Calculated properties

(110) surface of silicon with every outermost atom terminated by a single hydrogen atom, etch step (*Si)Si(OH)3 + HF(g) → *SiH + SiF(OH)3(g) (HF breaking the last Si-Si back bond; once the site has reacted with 2 H2O), periodic slab with a lateral area of 1.25 nm²
functional: r2SCAN+rVV10
remark: its k-points omit Γ, so the gap may be too wide; may include the relief of strain in an etched pit
vacuum-referenced energy of the slab's highest occupied state after reaction and desorption of any volatile product: -5.35 eV
lowest unoccupied eigenvalue of the reacted slab, referenced to the vacuum level, with no gas-phase products present: -3.23 eV